DFT results

| Crystal | Case | Functional | Remark | Result |
|---|---|---|---|---|
| TiN(100) (clean surface) | inhibitor layer of methoxytrimethylsilane (bound by SiMe3(OMe) → SiC4H11O* + ½ H2), in-plane cell area 1.78 nm² | r²SCAN+rVV10 | this method missed its lab check on layers' densities and losses; its electronic state is in doubt; this layer may not form | reaction energy per added molecule (from 0 to 0.6 per nm²) -0.85 eV; reaction energy per added molecule (from 0.6 to 1.1 per nm²) -0.96 eV; reaction energy per added molecule (from 1.1 to 1.7 per nm²) -0.99 eV; reaction energy per added molecule (from 1.7 to 2.2 per nm²) -1.06 eV; reaction energy per added molecule (from 2.2 to 2.8 per nm²) -0.13 eV |
| hydroxylated (0001) surface of α-quartz SiO<sub>2</sub> (geminal silanols, 9.7 OH/nm²) | ordered monolayer of the aminosilane C15H35NSi (O-H* + R-SiMe2(NMe2) → O-SiMe2R* + HNMe2, R = undecyl) | optB88-vdW on rev-vdW-DF2 geometries | not checked against measurements; a small difference, which magnifies errors | reaction energy per added molecule (on going from 1.95 to 2.44 per nm², negative if favourable) -1.2 eV; reaction energy per added molecule (on going from 2.44 to 3.25 per nm², negative if favourable) -0.5 eV |
| pristine Mo(110) | inhibitor layer of ethanol (bound by EtOH → C2H5O* + ½ H2), in-plane cell area 1.54 nm² | rev-vdW-DF2//r²SCAN+rVV10 | r2SCAN+rVV10 missed its lab check on layers' densities and losses | reaction energy per added molecule (from 0 to 0.7 per nm²) -1.87 eV; reaction energy per added molecule (from 0.7 to 1.3 per nm²) -1.76 eV; reaction energy per added molecule (from 1.3 to 2.6 per nm²) -1.82 eV; reaction energy per added molecule (from 2.6 to 3.3 per nm²) -1.72 eV; reaction energy per added molecule (from 3.3 to 4.6 per nm²) -1.59 eV; reaction energy per added molecule (from 4.6 to 5.2 per nm²) -1.07 eV |
| pristine Ru(0001) | inhibitor layer of butanethiol (bound by BuSH → C4H9S* + ½ H2), in-plane cell area 1.57 nm² | r²SCAN+rVV10 | this method missed its lab check on layers' densities and losses | reaction energy per added molecule (from 4.4 to 5.1 per nm²) -1.85 eV; reaction energy per added molecule (from 5.1 to 5.7 per nm²) -1.70 eV; reaction energy per added molecule (from 5.7 to 6.3 per nm²) -0.46 eV |
| clean tungsten (110) surface | ordered monolayer of the thiol C12H23F3S (R-SH → RS* + ½ H2, R = 12,12,12-trifluorododecyl) | BEEF-vdW on rev-vdW-DF2 geometries | not checked against measurements; a small difference, which magnifies errors | reaction energy per added molecule (on going from 3.54 to 4.04 per nm², negative if favourable) -2.7 eV; reaction energy per added molecule (on going from 4.04 to 4.72 per nm², negative if favourable) -2.2 eV |
| amorphous HfO2 with 6.7 OH per nm² | inhibitor layer of CF3COOH (bound by CF3COOH + OH* → C2O2F3* + H2O), 1.19 nm² cell | HSE06-D3(BJ)//r²SCAN+rVV10 | r2SCAN+rVV10 missed its lab check on layers' densities and losses; one patch of a glass that a learned potential made | reaction energy per added molecule (from 0 to 0.8 per nm²) -0.88 eV; reaction energy per added molecule (from 0.8 to 1.7 per nm²) -0.94 eV; reaction energy per added molecule (from 1.7 to 2.5 per nm²) -0.69 eV; reaction energy per added molecule (from 2.5 to 3.3 per nm²) -0.47 eV; reaction energy per added molecule (from 3.3 to 4.2 per nm²) 0.00 eV; reaction energy per added molecule (from 4.2 to 5 per nm²) 0.45 eV |
| clean tantalum (110) surface | ordered monolayer of the carboxylic acid C13H26O2 (R-COOH → RCOO* + ½ H2, R = dodecyl) | r²SCAN+rVV10 on rev-vdW-DF2 geometries | not checked against measurements; a small difference, which magnifies errors; at one density or more, a carboxylate has bent over, and binds through its carbon too | reaction energy per added molecule (on going from 3.72 to 4.35 per nm², negative if favourable) -4.3 eV; reaction energy per added molecule (on going from 4.35 to 5.21 per nm², negative if favourable) 0.0 eV |
| pristine Cu(111) | inhibitor layer of butylamine (bound by BuNH2 → C4H10N* + ½ H2), in-plane cell area 1.48 nm² | RPBE//r²SCAN+rVV10 | r2SCAN+rVV10 missed its lab check on layers' densities and losses | reaction energy per added molecule (from 0 to 0.7 per nm²) 0.94 eV; reaction energy per added molecule (from 0.7 to 1.3 per nm²) 0.95 eV; reaction energy per added molecule (from 1.3 to 2 per nm²) 0.98 eV; reaction energy per added molecule (from 2 to 2.7 per nm²) 0.98 eV; reaction energy per added molecule (from 2.7 to 3.4 per nm²) 1.44 eV; reaction energy per added molecule (from 3.4 to 4 per nm²) 1.44 eV |
| amorphous Al<sub>2</sub>O<sub>3</sub> with 7.2 OH per 100 Å² of surface | inhibitor layer of CF3C2H4SH (bound by CF3C2H4SH + OH* → C3H4SF3* + H2O), in-plane cell area 1.11 nm² | ωB97M-V//r²SCAN+rVV10 | r2SCAN+rVV10 missed its lab check on layers' densities and losses; one patch of a glass that a learned potential made; the full layer is unfavourable at 200 °C and 100 Pa; the slab has a lower form | reaction energy per added molecule (from 1.8 to 2.7 per nm²) 0.17 eV; reaction energy per added molecule (from 2.7 to 3.6 per nm²) 0.42 eV |
| adsorbate-free Cu<sub>2</sub>O(111) | ordered monolayer of the thiol C8H18S (R-SH → RS* + H*, R = octyl, H* on a surface anion) | optB88-vdW on rev-vdW-DF2 geometries | not checked against measurements; a non-stoichiometric surface may be more stable; a small difference, which magnifies errors; at one density or more, the molecules pull a cation off the surface, and may etch it; at one density or more, includes a rearrangement of the surface | reaction energy per added molecule (on going from 3.23 to 4.84 per nm², negative if favourable) -2.6 eV |
| clean cobalt (0001) surface | ordered monolayer of the carboxylic acid C5H10O2 (R-COOH → RCOO* + ½ H2, R = butyl) | r²SCAN+rVV10 on rev-vdW-DF2 geometries | not checked against measurements; a small difference, which magnifies errors | reaction energy per added molecule (on going from 3.81 to 4.76 per nm², negative if favourable) -1.4 eV; reaction energy per added molecule (on going from 4.76 to 5.44 per nm², negative if favourable) -1.0 eV |